| Compound | Space group | System | Functional | Remark | Result |
|---|---|---|---|---|---|
| amorphous InGaZnO4 | - | Ga atom (with a share of the trapped electrons; neighbours O at 1.87, 1.88 and 1.98 Å; nearest metal Ga at 2.53 Å; 1.46 Å from the defect) at an O vacancy (charge 0; the missing O was bonded to 2 Ga and 1 Zn; nearest metals Ga at 1.4 Å, Ga at 1.5 Å, Zn at 2.8 Å, In at 2.9 Å and In at 3.4 Å) | r²SCAN ΔSCF | not checked against measurements; a learned potential made the glass; includes a lasting rearrangement of the glass | Ga 2p BE shift vs. mean Ga BE of the defect-free film -0.43 eV |
| Ga-Zn-O in the amorphous phase (Ga:Zn at. ratio 1:2) | - | metal with a share of the trapped electrons at an O vacancy (charge 0) | r²SCAN ΔSCF | not checked against measurements; a learned potential made the glass; some sites include a lasting rearrangement of the glass | Ga 2p BE shift vs. the defect-free film's Ga mean (average of 9 Ga sites) -0.22 eV; Ga 2p CLS (min. of 9 Ga sites, site BE minus average Ga BE in the defect-free film) -0.47 eV; XPS binding-energy shift of Ga 2p from the gallium average in the defect-free film (highest value among 9 sites where the probed atom is Ga) 0.07 eV; site-to-site variation (1σ) in the Ga 2p core-level shift across the 9 sites where the atom in question is Ga 0.18 eV |
| In-Ga-O in the amorphous phase (In:Ga at. ratio 1:2) | - | Ga atom (neighbours O at 1.84, 1.93, 1.94, 1.97 and 1.99 Å; nearest metal Ga at 3.02 Å; 2.48 Å from the defect) at interstitial H (charge +1; as a hydroxyl; nearest metals Ga at 2.5 Å, Ga at 2.5 Å, Ga at 2.7 Å, Ga at 3.3 Å and Ga at 3.5 Å) | r²SCAN ΔSCF | not checked against measurements; a learned potential made the glass; without the cell's charged background, about 0.2 eV higher per unit of positive charge | Ga 2p BE shift vs. mean Ga BE of the defect-free film 0.23 eV |
| non-crystalline In–Ga–Zn oxide with [In]:[Ga]:[Zn] = 2:1:1 | - | Ga atom (with a share of the trapped electrons; neighbours O at 1.81, 1.85 and 1.93 Å; nearest metal In at 2.67 Å; 1.91 Å from the defect) at an O vacancy (charge 0; the missing O was bonded to 3 In and 1 Ga; nearest metals In at 1.8 Å, Ga at 1.9 Å, In at 2.6 Å, In at 3.4 Å and In at 3.6 Å) | HSE06 ΔSCF on r²SCAN geometries | not checked against measurements; a learned potential made the glass | Ga 2p BE shift vs. mean Ga BE of the defect-free film -0.59 eV |
| non-crystalline In–Ga–Zn oxide with [In]:[Ga]:[Zn] = 2:3:1 | - | Ga atom (with a share of the trapped electrons; neighbours O at 1.84, 1.87 and 2.29 Å; nearest metal Ga at 2.48 Å; 1.45 Å from the defect) at an O vacancy (charge 0; the missing O was bonded to 1 In and 2 Ga; nearest metals Ga at 1.4 Å, Ga at 1.7 Å, In at 2.3 Å, Ga at 3.5 Å and Zn at 3.6 Å) | HSE06 ΔSCF on r²SCAN geometries | not checked against measurements; a learned potential made the glass | Ga 2p BE shift vs. mean Ga BE of the defect-free film -0.03 eV |
| non-crystalline In–Ga–Zn oxide with [In]:[Ga]:[Zn] = 3:1:1 | - | random atom, no defects | r²SCAN ΔSCF | not checked against measurements; a learned potential made the glass | average Ga 2p binding energy shift of 8 sites with respect to the Ga average in the defect-free film -0.01 eV; lowest of 8 site-resolved gallium 2p binding-energy shifts, with the gallium mean in the defect-free film taken as zero -0.25 eV; shift in Ga 2p core-electron binding energy (ΔCEBE) from the Ga average of the film without defects, maximum of 8 sites 0.49 eV; dispersion (1 s.d.) of gallium 2p core-level shifts among 8 sites 0.24 eV; Ga 2p BE shift vs. the defect-free film's Ga mean (average of the 4 sites with 4 O as bonded neighbors) 0.04 eV; Ga 2p BE shift vs. the defect-free film's Ga mean (average of the 4 sites with 5 O as bonded neighbors) -0.07 eV |
| wurtzite GaN | P63mc | Sn on Ga's site next to interstitial N, charge 0, atom: Ga with 5 N at 1.94 to 2.00 Å, 2.0 Å from the defect | PBEsol ΔSCF on r²SCAN geometries | such values missed their lab check, which had only other elements | EB(Ga 2p) − EB(Ga 2p, perfect crystal) -0.33 eV |
| non-crystalline In–Ga–Zn oxide with [In]:[Ga]:[Zn] = 1:1:2 | - | Ga atom (with a share of the trapped electrons; neighbours O at 1.88, 1.88 and 1.93 Å; nearest metal Ga at 2.68 Å; 1.57 Å from the defect) at an O vacancy (charge 0; the missing O was bonded to 2 Ga and 1 Zn; nearest metals Ga at 1.6 Å, Ga at 1.6 Å, Zn at 2.4 Å, Zn at 3.2 Å and Zn at 3.6 Å) | HSE06 ΔSCF on r²SCAN geometries | not checked against measurements; a learned potential made the glass | Ga 2p BE shift vs. mean Ga BE of the defect-free film -0.38 eV |
| In-Ga-O in the amorphous phase (In:Ga at. ratio 1:1) | - | Ga atom (neighbours O at 1.84, 2.00, 2.00 and 2.05 Å; H at 1.64 Å; nearest metal In at 3.29 Å; 1.64 Å from the defect) at an O vacancy holding one H (charge -1; as H on metal; the missing O was bonded to 1 In and 2 Ga; nearest metals In at 1.5 Å, Ga at 1.7 Å, Ga at 2.7 Å, Ga at 3.5 Å and In at 3.7 Å) | r²SCAN ΔSCF | not checked against measurements; a learned potential made the glass; metals trap two of the electrons, and in HSE06 such forms are almost never as stable as charge +1; without the cell's charged background, about 0.2 eV higher per unit of positive charge | Ga 2p BE shift vs. mean Ga BE of the defect-free film 0.10 eV |
| HfO2 on GaN(0001) | - | Ga atom (bonded to 1 H at 1.56 Å and 3 N at 1.97 to 1.99 Å; 0.8 Å into the GaN from the interface at the Ga face (0001) of GaN) in a stack | PBEsol ΔSCF on HSE06 geometries | atoms' shifts narrowly missed their lab check; one small model of the interface | ΔBE(Ga 2p) vs. the GaN interior mean -0.19 eV; initial-state shift ΔEB of the Ga 2p level relative to its mean in the interior of the GaN -0.18 eV; screening contribution to the Ga 2p binding energy shift relative to the average in the GaN interior -0.01 eV |
| In-Ga-O in the amorphous phase (In:Ga at. ratio 3:1) | - | random atom, no defects | HSE06 ΔSCF on r²SCAN geometries | not checked against measurements; a learned potential made the glass | average Ga 2p binding energy shift of 8 sites with respect to the Ga average in the defect-free film -0.08 eV; lowest of 8 site-resolved gallium 2p binding-energy shifts, with the gallium mean in the defect-free film taken as zero -0.37 eV; shift in Ga 2p core-electron binding energy (ΔCEBE) from the Ga average of the film without defects, maximum of 8 sites 0.31 eV; dispersion (1 s.d.) of gallium 2p core-level shifts among 8 sites 0.23 eV; Ga 2p BE shift vs. the defect-free film's Ga mean (average of the 5 sites with 4 O as bonded neighbors) -0.03 eV; Ga 2p BE shift vs. the defect-free film's Ga mean (average of the 3 sites with 5 O as bonded neighbors) -0.16 eV |
| amorphous HfO2 on amorphous InGa3Zn2O8 | - | Ga atom (bonded to 4 O at 1.83 to 1.95 Å; 2.5 Å from the defect's centre; 5.1 Å into the amorphous InGa3Zn2O8 from the interface) at an O vacancy (charge 0; 4.1 Å into the amorphous InGa3Zn2O8 from the interface) in a stack | PBEsol ΔSCF on HSE06 geometries | atoms' shifts narrowly missed their lab check; one small model of the interface; includes a wider rearrangement of the stack | Ga 2p core-level shift relative to the same atom in the defect-free structure 0.15 eV; Ga 2p initial-state shift referenced to the same atom without the defect 0.30 eV; final-state component of the Ga 2p CLS vs. the same atom in the defect-free cell -0.15 eV |
| β-Ga2O3 | C2/m | interstitial N, charge +3, atom: Ga with 5 O at 1.89 to 2.04 Å, 4.1 Å from the defect | PBEsol ΔSCF on r²SCAN geometries | such values missed their lab check, which had only other elements; metastable, as the same atoms form a lower defect | Ga 2p binding energy shift with respect to the corresponding site in the pristine bulk 1.27 eV; Ga 2p core-level binding energy shift relative to the average over Ga sites in the perfect crystal 1.20 eV |
| non-crystalline In–Ga–Zn oxide with [In]:[Ga]:[Zn] = 1:3:2 | - | metal atom (of those within 4 Å) whose 1s level changes most at an O vacancy (charge +2) | r²SCAN ΔSCF | not checked against measurements; a learned potential made the glass; without the cell's charged background, about 0.2 eV higher per unit of positive charge; some sites include a lasting rearrangement of the glass | Ga 2p BE shift vs. the defect-free film's Ga mean (average of 7 Ga sites) 0.67 eV; Ga 2p CLS (min. of 7 Ga sites, site BE minus average Ga BE in the defect-free film) 0.42 eV; XPS binding-energy shift of Ga 2p from the gallium average in the defect-free film (highest value among 7 sites where the probed atom is Ga) 0.84 eV |
| germanium (Ge) | - | hydrogen-gallium pair (H_i–Ga_Ge), at the measured lattice, charge 0, atom: Ga with 1 H at 1.72 Å and 3 Ge at 2.40 Å, part of the defect | HSE06 ΔSCF on r²SCAN geometries | such values missed their lab check, which had only other elements; one k-point can split like atoms by about 0.3 eV | Ga 2p core-level shift with respect to Ga_Ge in the -1 charge state 0.75 eV |
| non-crystalline In–Ga–Zn oxide with [In]:[Ga]:[Zn] = 2:1:3 | - | Ga atom (neighbours O at 1.83, 1.88 and 1.88 Å; H at 1.58 Å; nearest metal Zn at 2.89 Å; 1.58 Å from the defect) at an O vacancy holding one H (charge +1; as H on metal; the missing O was bonded to 1 In, 2 Ga and 1 Zn; nearest metals Ga at 1.8 Å, Zn at 2.0 Å, Ga at 2.3 Å, In at 2.6 Å and In at 3.3 Å) | LAK ΔSCF on r²SCAN geometries | not checked against measurements; a learned potential made the glass; without the cell's charged background, about 0.2 eV higher per unit of positive charge | Ga 2p BE shift vs. mean Ga BE of the defect-free film 0.07 eV |
| Ga-Zn-O in the amorphous phase (Ga:Zn at. ratio 2:1) | - | Ga atom (neighbours O at 1.86, 1.97, 1.99 and 1.99 Å; H at 1.62 Å; nearest metal Ga at 2.69 Å; 1.62 Å from the defect) at an O vacancy holding one H (charge -1; as H on metal; the missing O was bonded to 3 Ga; nearest metals Ga at 1.8 Å, Ga at 2.4 Å, Ga at 2.5 Å, Ga at 2.6 Å and Zn at 3.0 Å) | LAK ΔSCF on r²SCAN geometries | not checked against measurements; a learned potential made the glass; metals trap two of the electrons, and in HSE06 such forms are almost never as stable as charge +1; without the cell's charged background, about 0.2 eV higher per unit of positive charge | Ga 2p BE shift vs. mean Ga BE of the defect-free film -0.81 eV |
| SiO2/GaN(1-100) stack | - | Ga atom (bonded to 4 N at 1.94 to 1.96 Å; 6.3 Å into the GaN from the interface) in a stack | r²SCAN ΔSCF on HSE06 geometries | atoms' shifts narrowly missed their lab check; one small model of the interface | ΔBE(Ga 2p) vs. the GaN interior mean 0.00 eV |
| amorphous In-Ga-Zn oxide (In:Ga:Zn = 4:1:1) | - | Ga atom (neighbours O at 1.89, 1.96, 1.96 and 1.99 Å; H at 1.62 Å; nearest metal In at 3.21 Å; 1.62 Å from the defect) at an O vacancy holding two H (charge 0; as two H on metals; the missing O was bonded to 3 In and 1 Ga; nearest metals In at 2.2 Å, In at 2.2 Å, In at 2.2 Å, Ga at 2.3 Å and In at 3.1 Å) | r²SCAN ΔSCF | not checked against measurements; a learned potential made the glass | Ga 2p BE shift vs. mean Ga BE of the defect-free film -0.32 eV |
| non-crystalline In–Ga–Zn oxide with [In]:[Ga]:[Zn] = 1:4:1 | - | Ga atom (with a share of the trapped electrons; neighbours O at 1.90, 1.90 and 1.91 Å; nearest metal Ga at 2.46 Å; 1.57 Å from the defect) at an O vacancy (charge 0; the missing O was bonded to 1 In and 2 Ga; nearest metals Ga at 1.3 Å, Ga at 1.6 Å, In at 2.2 Å, In at 3.4 Å and Ga at 3.4 Å) | HSE06 ΔSCF on r²SCAN geometries | not checked against measurements; a learned potential made the glass | Ga 2p BE shift vs. mean Ga BE of the defect-free film -0.27 eV |
| amorphous In3GaZn2O8 with an amorphous Al2O3 overlayer | - | Ga atom (bonded to 4 O at 1.84 to 1.91 Å; 3.1 Å into the amorphous In3GaZn2O8 from the interface) in a stack | HSE06 ΔSCF | atoms' shifts narrowly missed their lab check; one small model of the interface | Ga 2p binding energy shift relative to the average inside the amorphous In3GaZn2O8 -0.50 eV |
| non-crystalline In–Ga–Zn oxide with [In]:[Ga]:[Zn] = 1:3:6 | - | Ga atom (neighbours O at 1.84, 1.86 and 1.90 Å; H at 1.53 Å; nearest metal Zn at 2.99 Å; 1.53 Å from the defect) at an O vacancy holding two H (charge 0; as two H on metals; the missing O was bonded to 1 In, 1 Ga and 1 Zn; nearest metals Ga at 2.2 Å, Zn at 2.2 Å, In at 2.3 Å, Zn at 3.3 Å and Zn at 3.5 Å) | r²SCAN ΔSCF | not checked against measurements; a learned potential made the glass | Ga 2p BE shift vs. mean Ga BE of the defect-free film -0.25 eV |
| pseudomorphic Al0.5Ga0.5N layer on a GaN(0001) substrate | - | Ga atom (bonded to 4 N at 1.94 to 1.96 Å; 6.2 Å into the GaN from the interface at the Ga face (0001) of GaN) in a stack | HSE06 ΔSCF | atoms' shifts narrowly missed their lab check; one small model of the interface; the alloy is an ordered stand-in | ΔBE(Ga 2p) vs. the GaN interior mean -0.01 eV |
| As-terminated In0.5Ga0.5As(001)/Al2O3 heterostructure | - | Ga atom (bonded to 3 As at 2.57 to 2.81 Å; 2.7 Å from the defect's centre; 2.4 Å into the In0.5Ga0.5As from the interface) at O on As's site with added H (charge 0; 4.4 Å into the In0.5Ga0.5As from the interface) in a stack | PBEsol ΔSCF on HSE06 geometries | atoms' shifts narrowly missed their lab check; one small model of the interface; the alloy is an ordered stand-in | Ga 2p core-level shift relative to the mean binding energy inside defect-free In0.5Ga0.5As -0.37 eV; initial-state component of the Ga 2p binding-energy shift, referenced to the average peak position inside the pristine In0.5Ga0.5As -0.58 eV; screening part of ΔBE(Ga 2p) vs. avg. BE inside defect-free In0.5Ga0.5As 0.21 eV |